Task: estimate the PBEsol with the coupling to phonons result for antiperovskite Ca3GeN.
Answer: γ 15.57 mJ/(mol K²)

Q: What does PBEsol with the coupling to phonons give for Pt3PbP (platinum lead phosphide) (space group P4mm)?
A: The γ is 18.07 mJ/(mol K²).

Q: What does PBEsol with the coupling to phonons give for Ti5ON4 (space group R-3m)?
A: The γ is 23.58 mJ/(mol K²).

Task: estimate the PBEsol with the coupling to phonons result for L10 PtZn (space group P4/mmm).
Answer: γ 1.18 mJ/(mol K²)

Q: What does PBEsol with the coupling to phonons give for Sr2RhGe (strontium rhodium germanide) (space group P4/nmm)?
A: The γ is 5.69 mJ/(mol K²).

Q: What does PBEsol with the coupling to phonons give for La2In2Te (lanthanum indium telluride) (space group P6_3/mmc)?
A: The γ is 2.56 mJ/(mol K²).

Q: What does PBEsol with the coupling to phonons give for Li3Pb (space group Fm-3m)?
A: The γ is 4.42 mJ/(mol K²).

Task: estimate the PBEsol with the coupling to phonons result for LaPd2H2 (lanthanum palladium hydride) (space group P6/mmm).
Answer: γ 5.88 mJ/(mol K²)